Computed values

crystal; symmetry; system; method; remark; result
orthorhombic perovskite PbZrO3; Pbam, #55; vanadium incorporated on the lead sublattice, at the 4h position with 8 O nearest neighbours, average bond length 2.73 Å; HSE06; -; "distance from the V atom to its nearest neighbour, O (charge -2) 2.06 Å; displacement of the V atom from the lattice site (charge -2) 1.30 Å"
t-HfO2; -; vanadium incorporated on the hafnium sublattice; DD-RSH-CAM; this charge state isn't settled; "distance from the V atom to its nearest neighbour, O (charge +1) 1.72 Å; displacement of the V atom from the lattice site (charge +1) 0.00 Å; distance from the V atom to its nearest neighbour, O (charge 0) 1.81 Å; displacement of the V atom from the lattice site (charge 0) 0.04 Å; distance from the V atom to its nearest neighbour, O (charge -1) 1.98 Å; displacement of the V atom from the lattice site (charge -1) 0.02 Å"
rhombohedral ordered PbZr0.5Ti0.5O3; R3m, #160; vanadium incorporated on the lead sublattice, lattice site of multiplicity 3 and Wyckoff letter a, bonded to 9 O, bond lengths averaging 2.77 Å; DD-RSH-CAM; -; "distance from the V atom to its nearest neighbour, O (charge +3) 1.54 Å; displacement of the V atom from the lattice site (charge +3) 1.13 Å; distance from the V atom to its nearest neighbour, O (charge +1) 1.93 Å; displacement of the V atom from the lattice site (charge +1) 0.86 Å; distance from the V atom to its nearest neighbour, O (charge 0) 2.00 Å; displacement of the V atom from the lattice site (charge 0) 0.71 Å"